First-principles data

[HSE06] wurtzite AlN in P6_3mc, Al-site Mo, charge +2, spin 1/2, about Cs symmetry, nucleus: Al with 4 N at 1.85 to 1.95 Å, 3.17 Å from the atom with the most spin, mean of 2 alike (remark: the isotropic part lacks core polarization): principal ²⁷Al hyperfine value (smallest in size) = 14.3 MHz, principal ²⁷Al hyperfine value (middle in size) = 14.8 MHz, principal ²⁷Al hyperfine value (largest in size) = 19.3 MHz
[harmonic transition-state theory on RPBE//rev-vdW-DF2] CpRh(COD)* -> CpRh(cyclo[CCH2CH2CHCHCH2CH2CH])* + H* on rhodium(211), cod: 1,5-cyclooctadiene (remark: an adsorbate's ring lies on the surface, and has nearly left its metal): log10 of the backward rate constant in s⁻¹ (300 °C, per site at unit coverages) = -6.5
[TASK] O_i near the a-HfO2/a-Al2O3 interface, 3.2 Å into the amorphous HfO2 from interface 2, bonded to 1 Al + 1 Hf + 1 O at charge +2, bonded to 1 Al + 2 Hf at charge -2 (remark: one site in one model; one charge is only metastable; the glass itself may hold the carrier; includes a wider rearrangement of the stack; not converged with the cell's size; its depth differs with its charge; the same calculation in HSE06 missed its lab check): transition level above valence band of amorphous HfO2 (+2/+1) = -0.27 eV
[HSE06 on r²SCAN geometries] Zn2SnO4 (P4122) with In at 3.1×10²¹ cm⁻³ on 12.5% of Zn sites, periodic array of neutral dopants, site beside 4 O, at the undoped r2SCAN lattice, site symmetry 2, no spin-orbit coupling (remark: this method missed its lab check; another form is close in energy, and other methods may prefer it): calculated change in the band gap (undoped host with as many electrons in jellium) = -0.291 eV, rise of the absorption edge (undoped host with as many electrons in jellium) = 1.766 eV, optical effective mass (undoped host with as many electrons in jellium) = 0.539 m_e, unscreened plasma energy (undoped host with as many electrons in jellium) = 2.81 eV